With r2SCAN, we obtain for ScHfZn6 (Amm2) a real part of the dielectric function at 633 nm of -5.2 and a dielectric loss factor ε″ at 633 nm wavelength of 18.
With r2SCAN, we obtain for LaY5Au6 (Cmmm) a real part of the dielectric function at 633 nm of -3.4 and a dielectric loss factor ε″ at 633 nm wavelength of 8.4.
With r2SCAN + SOC, we obtain for PbHg2UO6 (R-3) an energy separation of the spin-split valence bands of 0.00 meV, a valence-band spin-splitting strength α_v of 0.00 eV Å, a spin-orbit-induced spin splitting in the conduction band of 0.00 meV and a SOC-induced spin-splitting parameter α (conduction band) of 0.00 eV Å.
Calculations on Y3Pd2CuAl3 (P-62m) with r2SCAN yield a second-order elastic constant C11 of 144 GPa, a second-order elastic constant C12 of 66.4 GPa, a second-order elastic constant C13 of 77.3 GPa, a second-order elastic constant C33 of 150 GPa and a second-order elastic constant C44 of 57.0 GPa.